DFT results

- rhombohedral BiNa2CsBr6 (R3, No. 146): PET-MAD-S 1.6 (machine-learned potential) lowest optical phonon at the zone centre (negative if imaginary) 28.16 cm⁻¹
- hexagonal ScCaLiF6 (P-6, No. 174): DFT-LDA (remark: doubtful: it includes the strain energy of another functional's geometry) formation energy -3.93 eV per atom